DFT results

Q: What does r2SCAN on r2SCAN+rVV10 geometries give for a surface Ru atom (bonded to H and 9 Ru, and to C of the adsorbate; level with the adsorbate-free surface's top heavy atom) beside intact adsorbed Mo(NtBu)2(NMe2)2 on bare Ru(0001) slab (surface coverage 0.63 nm⁻²) (remark: partly dissociated, with a bond stretched by over 18%)?
A: The ground-state Bader charge of Ru is 0.04 e and the Bader charge on Ru in the core-hole state, including the charge of the hole is -0.24 e.